First-principles data

## IrRh [Pmmn], (110) face, 6.6 Å thick film
HSE06 results
calculated band-gap energy: 0.0 eV